According to r2SCAN, Hg3Be2Se2Te3 (space group R3m) has a formation enthalpy of -0.2 eV/atom.
According to LDA, AlTaHf (space group P6_3/mmc) (with the lattice vectors of HfZrAl) (remark: doubtful) has a density of states within about 0.2 eV of the Fermi energy of 0.462 states/eV per atom.
According to PBEsol, Fe2Cu3Ge (space group P63/mmc) has a cell parameter a of 4.718 angstrom, a length of lattice vector c of 7.593 angstrom, a mass per unit volume of 8.510 g/cc and an average nearest-neighbor distance ⟨d_NN⟩ of 2.447 angstrom.
According to HSE06@PBE, In2Si2O7 (space group C2/m) has a calculated direct gap E_g,dir of 4.696 eV.
At the LAK level, Mg3AuCa (space group I4mm) shows a density of states within about 0.2 eV of the Fermi energy of 0.526 states/eV per atom.
At the GW (G0W0@r2SCAN) level, C18H14O2Se2 (space group P-1) (with the lattice vectors of C18H14O2S2) shows a calculated band gap of 2.0 eV.
According to r2SCAN, ZnSr4 (space group I4/mmm) (biaxial ε_∥ = +1.2%, (100) plane) has a volume of 46 Å³ per atom.
At the r2SCAN level, AuCa2O2I (space group R-3m) (biaxial ε_∥ = -0.75%, (10-10) plane) shows a strain perpendicular to the (10-10) plane of 0.584 %.
According to MACE-MPA-0 (machine-learned potential), Co5Ge (space group P-3m1) (remark: doubtful: the cell is unstable against strain in DFT) has a compression modulus of 210 GPa.
At the HSE06 level, CdPb3S4 (space group I4/mmm) (remark: doubtful: it includes the strain energy of another functional's geometry) shows a formation enthalpy of -0.5 eV/atom.
According to PET-OMat-S (machine-learned potential), V2WHfC4 (space group C2/m) has an isotropic shear modulus μ (Hill approximation) of 166.0 GPa, a VRH Young's modulus of 411.3 GPa, a ν_VRH of 0.239, a longitudinal sound speed in the polycrystalline material of 6.827 km s⁻¹, a S-wave velocity of the polycrystalline material of 3.999 km s⁻¹ and a Debye temperature (elastic) of 607.8 K.
At the rVV10 level, NbLi7O6 (space group R3) shows a CBM effective mass of 2.54 m_0.
At the PET-OMat-S (machine-learned potential) level, MnAl (space group P4/mmm) shows a volume of 13 Å³ per atom.
According to PBEsol+DMFT, NiCu5Cr2 (space group I4/mmm) has a largest lasting magnetic moment of any d shell in the paramagnetic regime of 4.080 μ_B and a highest instantaneous on-site magnetic moment of the d electrons of 4.200 μ_B.
According to HSE12s, AgLaCa2Se4 (space group Cmmm) has a calculated band gap of 2.6 eV.
According to rMS-RPBEl, NiAg8 (space group I4/mmm) has a calculated band gap of 0.0 eV.